First-principles data

HSE06 on r2SCAN geometries gives an In atom (bonded to 6 O; 3.83 Å from the defect) at an O vacancy holding one H (charge -1; as H on metal; the missing O was bonded to 1 In, 1 Ga and 2 Zn; nearest metals Zn at 1.7 Å, Zn at 1.8 Å, Ga at 1.8 Å, In at 2.6 Å and Zn at 3.3 Å) in amorphous InGaZnO4 (cooled at 270 K/ps) (remark: such values missed their lab check, which had only other elements; a learned potential made the glass; it may ionize in a larger cell; metals trap two of the electrons, and in HSE06 such forms are almost never as stable as charge +1) a ¹¹⁵In NQCC (C_Q) of -197 MHz.